formula & system & method & remark & mean bond length of OH bound to 4 cations (inside the film) [Å] & mean Bader charge of OH bound to 4 cations (inside the film) [e] \\
\hline
free-standing (01-11) La2O3 slab (hexagonal, P-3m1) comprising 6 cation layers & Miller indices referred to a 3.9 × 3.9 × 6.1 Å cell, 2×1 surface cell, 8 H2O adsorbed per 55 Å² cell on each surface & r2SCAN+rVV10 & not checked against measurements & 2.65 & -0.80 \\